DFT results

With LDA, we obtain for Ni3AuIn8 [Ibam] a DOS near E_F (about ±0.4 eV) of 0.474 states/eV per atom. Calculations on the (0 0 1) face of Ca2PN3 [No. 64] (11.2 Å slab) with r²SCAN yield an ionization potential (IP) of 4.2 eV.